Computed values

Crystal & Space group & System & Method & Remark & Result \\
\hline
zinc-blende InSb & F-43m & interstitial Cl & r2SCAN+rVV10 with HSE06 band edges & a lower state may be missing; this method missed its lab check & most positive stable charge state 1 e; lower end of the stable charge-state range 0.00 e \\
aqueous equilibrium [Bi(H2O)8]³⁺ + C2H4O7P2⁴⁻ ⇌ [Bi(C2H5O7P2)(OH)(H2O)4]⁻ + 3 H2O & - & ligand, in any protonation state: 1-hydroxyethane-1,1-diphosphonate & ωB97M-V/C-PCM//B3LYP-D4 with no outer waters & the same calculation in ωB97M-V/SMD missed its lab check & log10 of the complex formation constant at 25 °C 72.9 \\
borophosphosilicate glass with three B and two P to 14 Si (modelled as Si28B6P4O75) & - & one Cl2 molecule, at one cell's bottleneck, in a ring of 11 Si, 2 B, 1 P and 14 O atoms, centred 1.82 Å from the nearest atom of the undisturbed glass, closest contact Cl to O 2.68 Å & r2SCAN+rVV10 & not checked against measurements; the glass is a bond-switching model & bottleneck energy of the easiest permeation path through the glass, relative to the permeant in vacuum 1.04 eV; overall diffusion barrier along the optimal minimum-energy path (MEP) through the glass, referenced to the lowest-energy site 1.57 eV; ZPVE contribution to the permeation energy barrier 0.04 eV \\
non-crystalline In–Ga–Zn oxide with [In]:[Ga]:[Zn] = 2:1:2 & - & Zn atom (bonded to 4 O; 3.27 Å from the defect) at interstitial H (charge -1; as H on metal; nearest metals Zn at 1.5 Å, Zn at 1.9 Å, Zn at 2.3 Å, In at 2.7 Å and Zn at 3.3 Å) & HSE06 on r2SCAN geometries & such values missed their lab check; a learned potential made the glass; usually not the lowest form at this charge; includes a lasting rearrangement of the glass & C_Q (e²qQ/h) of ⁶⁷Zn 17.3 MHz \\
CHCOH adsorbed on Ni(111) & - & - & rev-vdW-DF2 & - & shortest interfacial C–Ni bond, adsorbate C to surface Ni 1.95 Å; C–H bond length in the adsorbate 1.10 Å; C–C bond distance in the adsorbate 1.42 Å; C–O bond length in the adsorbate 1.36 Å; O–H bond length in the adsorbate 0.98 Å \\
a free-standing (100) film of 6 cation layers cut from rutile (P42/mnm) TiO2 & - & 2×2 cell, with 5 H2O taken up on each face per 54 Å² cell & PBEsol on r2SCAN+rVV10 geometries & the same calculation in r2SCAN+rVV10 missed its lab check & surface energy γ (mean of both faces, relative to the crystal and free H2O at 0 K) -0.58 J/m2; energy of adsorption on the initially bare film, per H$_{2}$O (negative when energetically favoured) -0.941 eV \\
[Sn(C$_{3}$H$_{4}$N$_{2}$)(H$_{2}$O)$_{3}$]²⁺(aq) & - & distorted seesaw, singlet, ligand bound by 1 ring N, protonated at ring N; ligand, in any protonation state: pyrazole & B3LYP-D4/C-PCM with no outer waters & - & highest normal-mode frequency (harmonic) 3812 cm⁻¹ \\
amorphous indium-gallium oxide (3:1 In:Ga) & - & O atom (of a hydroxyl; neighbours In at 2.14 Å (which has 6 O), In at 2.25 Å (6 O), In at 2.27 Å (6 O); H at 0.995 Å; 0.99 Å from the defect) at an O vacancy holding two H (charge +2; as one H on metal and a hydroxyl; the missing O was bonded to 1 In and 2 Ga; nearest metals In at 1.8 Å, Ga at 1.8 Å, Ga at 2.7 Å, Ga at 2.9 Å and Ga at 3.5 Å) & r2SCAN & not checked against measurements; a learned potential made the glass; without the cell's charged background, about 0.2 eV higher per unit of positive charge; with the core hole its sign may differ & O 1s binding energy shift in the initial-state approximation, relative to the O mean in the pristine film 0.83 eV; initial-state oxygen 1s core-electron binding energy minus that of the same atom without the defect 1.11 eV \\